[LDA on PBEsol geometries] zirconium nitride (ZrN) [Fm-3m], sulfur atoms randomly occupying nitrogen lattice sites, 6% of N sites, equivalent to 2.9 per 100 total lattice sites: g(EF), electronic density of states per atom at the Fermi level = 0.33 states/(eV atom)
[LDA on PBEsol geometries] pentatitanium trisilicide (Ti5Si3) [P6_3/mcm], random distribution of silicon vacancies, defect concentration 17% on the Si sublattice, 6.2 per 100 sites overall, FM starting configuration (remark: relaxed without spin): g(EF), electronic density of states per atom at the Fermi level = 0.87 states/(eV atom)
[PBEsol + non-self-consistent spin-orbit coupling on rescaled r2SCAN geometries] tantalum carbide (TaC) [Fm-3m], freestanding nanowire (growth direction [111], diameter 0.43 nm), Ta5C5 per period, 10 atoms in total (remark: partly reconstructed from the ideal cut; run without spin, though it may be magnetic): g(EF), electronic density of states per atom at the Fermi level = 0.330 states/(eV atom)
[r2SCAN on PBEsol geometries] copper dialuminide (CuAl2) [I4/mcm], rhodium atoms randomly occupying copper lattice sites, 36% of Cu sites, equivalent to 11.9 per 100 total lattice sites: g(EF), electronic density of states per atom at the Fermi level = 0.37 states/(eV atom)
[r²SCAN] niobium (Nb) [Im-3m], freestanding 1.82-nm-thick (111)-oriented thin film, 19-layer slab (remark: magnetic here, unlike the bulk, perhaps spuriously; functionals differ widely on its moments): g(EF), electronic density of states per atom at the Fermi level = 1.22 states/(eV atom)
[RPBE on rescaled PBEsol geometries] cobalt (Co) [P6_3/mmc], freestanding 1.84-nm-thick (11-20)-oriented thin film, 15-layer slab (remark: a lower magnetic state may have been missed): g(EF), electronic density of states per atom at the Fermi level = 0.866 states/(eV atom)
[LDA on PBEsol geometries] nickel monoaluminide (NiAl) [Pm-3m], magnesium atoms randomly occupying aluminum lattice sites, 50% of Al sites, equivalent to 25.0 per 100 total lattice sites: g(EF), electronic density of states per atom at the Fermi level = 0.49 states/(eV atom)
[GGA-PBEsol] W45Si30N25 in the amorphous state, amorphized by a melt-quench cycle (remark: its elements have begun to separate, so it may depend on the cell's size; a learned potential made the glass): total DOS per atom at the Fermi energy = 0.40 states/(eV atom)